Computed values

When a neutral Zn vacancy (site 2 of 2) in 4H-ZnS [P63mc] (32-atom cell, S-rich) is calculated with MACE-MPA-0 (machine-learned potential), the E$_{f}$ is 2.04 eV.
When a neutral O vacancy (3-fold site) in Ag2CO3 [P21/m] (36-atom cell, from the pure elements) is calculated with PBEsol, the E$_{f}$ is 3.79 eV.
When a neutral Pd-on-Hg antisite in Pd$_{2}$SbHg [Fm$\bar{3}$m, No. 225] (32-atom cell, from the pure elements) is calculated with PET-OMAD-S (machine-learned potential), the E$_{f}$ is -0.34 eV.
When a neutral Ba vacancy in Ba$_{2}$AlTaO$_{6}$ [P4/mmm, No. 123] (40-atom cell, from the pure elements) is calculated with SevenNet-l3i5+D3(BJ) (machine-learned potential), the E$_{f}$ is 8.07 eV.